Calculated properties

When Sn2CdZnO6 in R3, No. 146 is calculated with PBEsol, the hole conductivity effective mass (directional harmonic mean) is 2.539 m_0, the Hill shear modulus is 44.89 GPa, the Hill-averaged Young's modulus is 122.3 GPa, the highest Γ-point phonon frequency of the simulation cell is 600.6 cm-1, the ΔE_mix vs. R-3 CdSnO3 and R-3 ZnSnO3 is 8.909 meV/atom and the νH is 0.362.
When Ga8Te3Se3S2 in Pm, No. 6 is calculated with r²SCAN+D3(BJ), the hole conductivity effective mass (directional harmonic mean) is 0.334 m_0.
We ran rev-vdW-DF2 on MoWO6 in Pm, No. 6 (remark: doubtful) and found that its hole conductivity effective mass (directional harmonic mean) is 1.772 m_0.
We ran LDA on CsTlSnCl6 in F-43m (remark: doubtful) and found that its hole conductivity effective mass (directional harmonic mean) is 1.202 m_0.
When a sheet of Sb4Se3Te3 in P2/m (2 layers) is calculated with r²SCAN+rVV10, the hole conductivity effective mass (directional harmonic mean) is 0.218 m_0.
We ran r2SCAN on ScIn3O6 in Pc (remark: doubtful) and found that its hole conductivity effective mass (directional harmonic mean) is 1.694 m_0.
When CdMgGa2In2O8 in Cm, No. 8 is calculated with PBEsol (remark: doubtful), the hole conductivity effective mass (directional harmonic mean) is 4.445 m_0.
When AlGaIn2SeS5 in P1, No. 1 is calculated with r2SCAN, the hole conductivity effective mass (directional harmonic mean) is 0.686 m_0 and the ΔE_mix vs. R3 In2GaAlSe6 and R3 In2GaAlS6 is 6.881 meV/atom.
We ran PBEsol on Au2Na5KO2 in I4/mmm, No. 139 (remark: doubtful) and found that its hole conductivity effective mass (directional harmonic mean) is 1.221 m_0.
We ran revTPSS on a free-standing 2D crystal of 1T-SnSSe (4-layer) and found that its hole conductivity effective mass (directional harmonic mean) is 0.431 m_0.
We ran LDA on Na2Li2Ta3NbO12 in R3 and found that its hole conductivity effective mass (directional harmonic mean) is 2.362 m_0, its Hill shear modulus is 80.93 GPa, its Hill-averaged Young's modulus is 200.7 GPa, its C11 is 233.8 GPa, its C12 is 56.43 GPa and its C13 is 82.60 GPa.
We ran GLLB-SC on a free-standing 2D crystal of boron nitride in Fmm2, No. 42 (3-layer) and found that its hole conductivity effective mass (directional harmonic mean) is 0.869 m_0.